Calculated properties

Formula & Space group & Case & Functional & Remark & Result \\
\hline
monoclinic Ca$_2$MnSnSe$_4$ & P2/m & neutral Mn vacancy (V$_\text{Mn}$), 32-atom cell, from the pure elements & DFT (LDA) & doubtful: it includes the strain energy of another functional's geometry & defect formation enthalpy ΔH$_f$ 0.29 eV \\
(100)-oriented tetragonal CoPtCu$_2$ surface & I-4m2 & 5.5 Å film & DFT (PBEsol) & - & WF 4.99 eV \\